Simulation summary

Ru (P6_3/mmc), C adatom on the (0001) surface, unreconstructed vicinal (01-19) surface, close-packed B steps (triangular microfacet) alternating with A steps, mean terrace width 10.5 Å, C adsorbed in an fcc hollow site at the terrace center, bound to 3 terrace Ru atoms, one C per 8.1 Å of step length
functional: GGA-PBEsol
remark: not checked against measurements; on a coarse k-mesh; may be a saddle
E − E(most stable mid-terrace site): 0.71 eV

Cu (Fm-3m), H adatom on the (111) surface, H* in the middle of the terrace (CN = 1 to terrace Cu), one adsorbate per 7.6 Å step length, non-reconstructed (332) vicinal slab, 11.7 Å terraces, close-packed B-step with a triangular microfacet
functional: GGA-PBEsol
remark: not checked against measurements; on a coarse k-mesh; may be a saddle
E − E(most stable mid-terrace site): 0.67 eV